Computed values

Task: estimate the r2SCAN+SOC result for neutral P on the As site (PAs) (site 3 of 4) in In7PAs4Sb2 (space group P1) (28-atom supercell, elemental reference states) (remark: doubtful: it includes the strain energy of another functional's geometry).
Answer: formation energy 0.11 eV

Task: estimate the HSE06 result for a neutral vacancy on the Al sublattice (VAl) (site 2 of 2) in In5Al2As7 (space group P1) (28-atom supercell, elemental reference states) (remark: doubtful: it includes the strain energy of another functional's geometry).
Answer: formation energy 4.74 eV

Q: What does PET-OMat-S (machine-learned potential) give for neutral Si on the Sn site (SiSn) (next to 2 Ge and 2 Si) in Si5Ge3Sn2 (space group Cm) (30-atom supercell, elemental reference states)?
A: The formation energy is -0.16 eV.

Q: What does HSE06 give for neutral Zn on the Ni site (ZnNi) (4-fold site) in Y2Ni3ZnGa4 (space group P-4m2) (30-atom supercell, elemental reference states) (remark: doubtful: it includes the strain energy of another functional's geometry)?
A: The formation energy is -0.09 eV.

Q: What does r2SCAN give for a neutral vacancy on the Mg sublattice (VMg) in MgZnAl4O8 (space group R3m) (56-atom supercell, elemental reference states)?
A: The formation energy is 8.99 eV.

Task: estimate the PBEsol result for neutral Mn on the Mg site (MnMg) (site 2 of 2) in MgMnO2 (space group P2_1/m) (32-atom supercell, elemental reference states) (remark: doubtful: two programs disagree under PBEsol).
Answer: formation energy 3.10 eV

Q: What does PET-OMAD-S+D3(BJ) (machine-learned potential) give for a neutral Te vacancy (site 1 of 5) in Sb4SeTe5 (space group Cm) (30-atom cell, from the pure elements)?
A: The formation energy is 1.40 eV.

Task: estimate the r2SCAN+SOC result for a neutral vacancy on the Ge sublattice (VGe) (site 3 of 4) in CaGe2 (calcium digermanide) (space group P-3m1) (germanium-rich, 36 atoms/cell) (remark: doubtful: it includes the strain energy of another functional's geometry).
Answer: formation energy 2.30 eV

Task: estimate the vdW-DF result for a neutral Sr self-interstitial (Sr_i) in SrPtAl2Si (space group I4mm) (25-atom supercell, elemental reference states) (remark: doubtful: it includes the strain energy of another functional's geometry).
Answer: formation energy 6.01 eV

Q: What does HSE06 give for neutral Cu on the Y site (CuY) in YAgCuIn (space group F-43m) (32-atom supercell, elemental reference states) (remark: doubtful: it includes the strain energy of another functional's geometry)?
A: The formation energy is 2.27 eV.

Q: What does r2SCAN give for a neutral vacancy on the Pd sublattice (VPd) (next to 4 Se and 2 Sn) in Pd2SnSe3 (space group P-3) (36-atom supercell, elemental reference states)?
A: The formation energy is 1.11 eV.

Q: What does PBEsol give for a neutral Al vacancy (6-fold site) in Ru5Al6 (space group C2/m) (33-atom cell, Al-rich) (remark: doubtful: it relaxed to a cell whose proportions differ from the given one's by over 8%)?
A: The formation energy is 4.10 eV.

Task: estimate the PBEsol result for a neutral vacancy on the Si sublattice (VSi) (site 1 of 2) in MgRh2Zn3Si2 (space group P3m1) (32-atom supercell, elemental reference states).
Answer: formation energy 2.30 eV

Task: estimate the PBEsol result for a neutral S vacancy (site 2 of 8) in Hg3Zn5S8 (space group Pm) (32-atom cell, from the pure elements).
Answer: formation energy 1.18 eV

Q: What does HSE06+D3(BJ) give for a neutral vacancy on the Se sublattice (VSe) (site 1 of 3) in Hf4ZrSe10 (space group C2/m) (45-atom supercell, elemental reference states) (remark: doubtful: it includes the strain energy of another functional's geometry)?
A: The formation energy is 4.14 eV.

Task: estimate the LDA result for neutral Fe on the Co site (FeCo) (next to 12 Co) in FeCo7 (space group Fm-3m) (iron-rich, 32 atoms/cell) (remark: doubtful: it includes the strain energy of another functional's geometry).
Answer: formation energy 0.03 eV

Q: What does r2SCAN+rVV10 give for a neutral F vacancy (3-fold site) in CsMnF4 (space group P4/n) (24-atom cell, from the pure elements)?
A: The formation energy is 3.78 eV.

Q: What does r2SCAN give for a neutral vacancy on the N sublattice (VN) in Ti3AuN (space group Pm-3m) (35-atom supercell, elemental reference states)?
A: The formation energy is 4.73 eV.

Task: estimate the PBEsol result for a neutral P self-interstitial (P_i) in Ga6PSb5 (space group Pmm2) (24-atom supercell, elemental reference states).
Answer: formation energy 1.53 eV

Q: What does HSE06 give for neutral Al on the Ni site (AlNi) in Ni2Cu5Al (space group Pbam) (32-atom supercell, elemental reference states) (remark: doubtful: it includes the strain energy of another functional's geometry)?
A: The formation energy is 0.21 eV.

Task: estimate the LDA result for neutral S on the Pd site (SPd) in PdGeS (space group Pca2_1) (24-atom supercell, elemental reference states) (remark: doubtful: it includes the strain energy of another functional's geometry).
Answer: formation energy 0.97 eV

Task: estimate the rVV10 result for a neutral Ca self-interstitial (Ca_i) in portlandite CaH2O2 (45-atom supercell, elemental reference states).
Answer: formation energy 2.04 eV

Q: What does HSE06 give for neutral Mn on the Tl site (MnTl) in Tl2CdMnF6 (space group Fm-3m) (30-atom supercell, elemental reference states) (remark: doubtful: it includes the strain energy of another functional's geometry)?
A: The formation energy is 1.54 eV.

Q: What does MACE-MPA-0 (machine-learned potential) give for a neutral vacancy on the Sc sublattice (VSc) in ScPd5Si (space group P4/mmm) (28-atom supercell, elemental reference states)?
A: The formation energy is 4.55 eV.

Q: What does r2SCAN+D3(BJ) give for a neutral vacancy on the vanadium sublattice (v_V) (9-fold site) in V3Te2 (space group I4/mmm) (tellurium-rich, 25 atoms/cell)?
A: The formation energy is 1.46 eV.

Q: What does HSE06 give for a neutral Sr self-interstitial (Sr_i) in SrAg2Te2 (space group P-3m1) (45-atom supercell, elemental reference states) (remark: doubtful: it includes the strain energy of another functional's geometry)?
A: The formation energy is 1.32 eV.

Q: What does PET-OMat-S (machine-learned potential) give for a neutral C self-interstitial (C_i) in CeCr2CSi2 (space group P4/mmm) (24-atom supercell, elemental reference states)?
A: The formation energy is 2.62 eV.

Task: estimate the PBEsol result for neutral Zn on the Ca site (ZnCa) (next to 6 Cu and 6 P) in Ca3Cu2Zn2P4 (space group P-3m1) (33-atom supercell, elemental reference states).
Answer: formation energy 3.34 eV

Task: estimate the AM05 result for neutral Pt on the Fe site (PtFe) (next to 13 Fe and 1 Pt) in Fe8Pt (space group I4/mmm) (iron-rich, 27 atoms/cell) (remark: doubtful: it includes the strain energy of another functional's geometry).
Answer: formation energy -0.59 eV

Task: estimate the LDA result for a neutral vacancy on the Ge sublattice (VGe) (site 3 of 3) in FeGe3 (space group P-1) (iron-rich, 32 atoms/cell) (remark: doubtful: it includes the strain energy of another functional's geometry).
Answer: formation energy 1.53 eV

Q: What does r2SCAN give for a neutral vacancy on the Si sublattice (v_Si) (next to 4 Si, 2 Ta, 1 Ti and 1 V) in TiTa2VSi8 (space group C2) (36-atom supercell, elemental reference states)?
A: The formation energy is 0.10 eV.

Q: What does SG4 give for a neutral Sn self-interstitial (Sn_i) in ZrTi6Sn4 (space group R-3m) (33-atom supercell, elemental reference states) (remark: doubtful: it includes the strain energy of another functional's geometry)?
A: The formation energy is 2.66 eV.